First-principles data

formula & space group & case & functional & remark & strain derivative of the migration barrier for biaxial strain in the (001) plane (tensile positive), minimum over orientations [meV/%] & maximum ∂E_m/∂ε_biax over orientations, (001) plane, tensile strain positive [meV/%] & minimum strain derivative of the migration barrier over orientations, uniaxial stress along [110] (tensile strain positive) [meV/%] & maximum strain derivative of the migration barrier over orientations, uniaxial stress along [110] (tensile strain positive) [meV/%] \\
\hline
cubic yttria & Ia3̄ & Taᵢ migration, path: the lowest for long-range travel, charge +2 & hybrid DFT (HSE06) & a change of spin could lower the barrier; the supercell may bias an open shell's anisotropy; not checked against measurements & -208 & 128 & -181 & 99 \\
cubic scandia & - & Cuᵢ migration, path: the lowest for long-range travel, charge +2 & hybrid DFT (HSE06) & a rival form or path lies close; the supercell may bias an open shell's anisotropy; not checked against measurements & -96 & 30 & -87 & 59 \\